When Ru2B3 (space group P63/mmc, no. 194) (at 5 GPa) is calculated with GGA-PBEsol, the density of states within about 0.2 eV of the Fermi energy is 0.195 states/eV per atom.
When BaIn4Bi2 (space group C2/m, no. 12) is calculated with SG4 (remark: doubtful: it includes the strain energy of another functional's geometry), the ΔEf is -0.23 eV atom⁻¹.